LDA run on trigonal Zr2BI2 (P-3m1, #164) finished: calculated VBM–CBM gap = 0.00 eV
HSE06 run on cubic Ba2IrNbO6 (Fm-3m, #225) finished: calculated VBM–CBM gap = 2.99 eV
HSE06 run on rhombohedral AgSbF6 (R-3, #148) finished: calculated VBM–CBM gap = 3.81 eV
DD-r2SCANH with spin-orbit coupling run on monoclinic Ba2SrWO6 (C2/m, #12) finished: calculated VBM–CBM gap = 5.28 eV
PBEsol run on tetragonal Ti2NbO4 (I4/mmm, #139) finished: calculated VBM–CBM gap = 0.00 eV
r²SCAN run on LiDyIn2Cl6 (R3) (remark: 4f levels left out) finished: calculated VBM–CBM gap = 3.94 eV
r²SCAN run on rhombohedral TlAlO2 (R32, #155) finished: calculated VBM–CBM gap = 2.98 eV
r2SCAN+rVV10 run on Cs2ZrSe3 (Cmcm) finished: calculated VBM–CBM gap = 1.67 eV